Within PET-MAD-S 1.6 (machine-learned potential), Sn2GeSi5 [P3m1] is found to have a volume per atom of 23.6 Å³/atom.
GaAl2P3 [I-4m2] (-2% biaxial strain in the (100) plane) was studied in PBEsol, where its volume per atom equals 19.8 Å³/atom.
Within LDA, Cd5Hg3Te8 [Pm] (Pm order with 46% unlike pairs) is found to have a volume per atom of 33.3 Å³/atom.
Within PBE, ordered Cd0.75Hg0.25Te [R3m, no. 160] is found to have a volume per atom of 36.4 Å³/atom.
TaNbO5 [Pm] (at 6 GPa) was studied in PBE, where its volume per atom equals 13.7 Å³/atom.
Within MACE-MPA-0 (machine-learned potential), Sr2ZrHfO6 [Amm2] (started as Amm2) is found to have a volume per atom of 14.6 Å³/atom.
As1 Ga1 In1 P1 [Pmn21, no. 31] ((001) plane strained biaxially by +1%) was studied in PBE, where its volume per atom equals 25.3 Å³/atom.
Within LDA, In1 Pb1 Si1 [P63/mmc, no. 194] is found to have a volume per atom of 23.0 Å³/atom.
Within r2SCAN+SOC, ordered In0.4Ga0.6As [C2, no. 5] is found to have a volume per atom of 24.9 Å³/atom.
Within PBE+U, Na2Re2NiO7 [Cmcm] is found to have a volume per atom of 12.7 Å³/atom.
Within PET-OMat-S (machine-learned potential), CrNbCSi [R3m] (+2% biaxial strain in the (0001) plane) is found to have a volume per atom of 12.9 Å³/atom.
Within LAK, As1 Ca3 Sb1 [Pmm2, no. 25] ((001) plane strained biaxially by +1%) is found to have a volume per atom of 37.7 Å³/atom.
HfTi2V3N6 [C2/m] (-1% uniaxial strain along [001]) was studied in r2SCAN, where its volume per atom equals 9.4 Å³/atom.
Mo1 Se2 Te6 W3 [Pm, no. 6] ((001) plane strained biaxially by -3%) was studied in rev-vdW-DF2, where its volume per atom equals 23.8 Å³/atom.
C2 Ta1 V1 [P4/mmm, no. 123] was studied in optB88-vdW, where its volume per atom equals 10.3 Å³/atom.
Within PBE, Cu1 Ge1 O2 [P4/nmm, no. 129] is found to have a volume per atom of 14.6 Å³/atom.